DFT results

carbon substituting for oxygen near the interface of amorphous SiO2 on amorphous InGaZnO4, model 2 (6.6 Å into the a-InGaZnO4 from interface 1) was studied in HISS (remark: one site in one model; a metastable level in HSE06; includes a wider rearrangement of the stack; an unsure charge correction; the same calculation in HSE06 missed its lab check), where its ε(+3/+2) − E_VBM, a-InGaZnO4 equals 2.05 eV.